With transition-state theory on r²SCAN+rVV10, we obtain for the reaction Mo(CO)2(NO)* + H2 → Mo(CO)(NO)(H2)* + CO on TiN(111), with a full layer of O in the places of the next N, and H on one O in three, carrying the product of O-H* + Mo(MeCp)(CO)2(NO) → O-Mo(CO)2(NO)* + MeCpH (0.93 nm² cell, gas at 10 Pa) (remark: not checked against measurements; a higher saddle may lie on the way) a log10 of the net rate per site in s⁻¹, ignoring competing reactions (150 °C) of -15.0, a log10 of the net rate per site in s⁻¹, ignoring competing reactions (250 °C) of -11.6, a log10 of the net rate per site in s⁻¹, ignoring competing reactions (350 °C) of -9.3 and a log10 of the net rate per site in s⁻¹, ignoring competing reactions (450 °C) of -7.6.
Calculations on the reaction O-H* + Y(MeCp)3 → O-Y(MeCp)2* + MeCpH (Y(MeCp)3 = tris(methylcyclopentadienyl)yttrium) at a full inhibitor layer of aniline (bound by aniline + OH* → C6H6N* + H2O; 4.2 per nm²), less one molecule per cell, on amorphous HfO2 film surface with an areal OH density of 6.7/nm² (1.19 nm² cell, gas at 10 Pa) with transition-state theory on r²SCAN+rVV10 (remark: not checked against measurements; a surface atom is drawn up, over an unknown barrier; an unconfirmed saddle; one patch of a glass that a learned potential made; with estimated vibrations) yield a log10 of the net rate per site in s⁻¹, ignoring competing reactions (150 °C) of -20.7, a log10 of the net rate per site in s⁻¹, ignoring competing reactions (250 °C) of -17.4 and a log10 of the net rate per site in s⁻¹, ignoring competing reactions (350 °C) of -15.1.
Calculations on the reaction O-[C3H9Si]* + TiBr4 → O-TiBr3* + [C3H9Si]Br at a full inhibitor layer of (dimethylamino)trimethylsilane (bound by SiMe3(NMe2) + H* → SiC3H9* + C2H7N; 2.8 per nm²), less one molecule per cell, on amorphous SiO2 with 4.1 OH per nm² (1.45 nm² cell, gas at 10 Pa) with transition-state theory on rev-vdW-DF2//r²SCAN+rVV10 (remark: not checked against measurements; one patch of a glass that a learned potential made; the slab has a lower form; with estimated vibrations) yield a log10 of the net rate per site in s⁻¹, ignoring competing reactions (250 °C) of -16.6, a log10 of the net rate per site in s⁻¹, ignoring competing reactions (400 °C) of -13.0 and a log10 of the net rate per site in s⁻¹, ignoring competing reactions (550 °C) of -10.6.
With transition-state theory on r²SCAN+rVV10, we obtain for the reaction Ru(EtCp)2 → Ru(EtCp)* + EtCp* (Ru(EtCp)2 = bis(ethylcyclopentadienyl)ruthenium) at a full inhibitor layer of octylphosphonic acid (bound by OctPO3H2 → PC8H18O3* + ½ H2; 5.4 per nm²) on clean Cu(111) (1.48 nm² cell, gas at 10 Pa) (remark: not checked against measurements; a surface atom is drawn up, over an unknown barrier; from a constrained structure, not a true saddle; the final products' energy is unknown; the inhibitors move aside, over an unknown barrier; with estimated vibrations) a log10 of the net rate per site in s⁻¹, ignoring competing reactions (150 °C) of -100.2, a log10 of the net rate per site in s⁻¹, ignoring competing reactions (250 °C) of -81.2 and a log10 of the net rate per site in s⁻¹, ignoring competing reactions (350 °C) of -68.2.
Calculations on the reaction C6H18NSi2* → CH2* + C5H16NSi2* at a full inhibitor layer of hexamethyldisilazane (bound by SiMe3(NHSiMe3) → Si2C6H18N* + ½ H2; 1.9 per nm²) on clean Ru(0001) (1.57 nm² cell) with transition-state theory on optB88-vdW//r²SCAN+rVV10 (remark: r2SCAN+rVV10 missed its lab check on layers' densities and losses; faster ways of decomposing weren't searched; the product can fall back, so it assumes a further step that takes 1 s; the products may lie far above their lowest places; with estimated vibrations) yield a log10 of the net rate per site in s⁻¹, ignoring competing reactions (150 °C) of 3.6, a log10 of the net rate per site in s⁻¹, ignoring competing reactions (250 °C) of 2.8, a log10 of the net rate per site in s⁻¹, ignoring competing reactions (350 °C) of 2.2 and a log10 of the net rate per site in s⁻¹, ignoring competing reactions (450 °C) of 1.8.
Calculations on the reaction [C4H9S]* + AlMe2(OiPr) → Me* + [C4H9S]AlMe(OiPr) (AlMe2(OiPr) = isopropoxodimethylaluminium) at a full inhibitor layer of butanethiol (bound by BuSH → C4H9S* + ½ H2; 6.1 per nm²) on clean W(110) (1.48 nm² cell, gas at 10 Pa) with transition-state theory on rev-vdW-DF2//r²SCAN+rVV10 (remark: not checked against measurements; an inhibitor lifts off the surface, over an unknown barrier; from a constrained structure, not a true saddle; the final products' energy is unknown; with estimated vibrations) yield a log10 of the net rate per site in s⁻¹, ignoring competing reactions (150 °C) of -42.4, a log10 of the net rate per site in s⁻¹, ignoring competing reactions (250 °C) of -34.8 and a log10 of the net rate per site in s⁻¹, ignoring competing reactions (350 °C) of -29.7.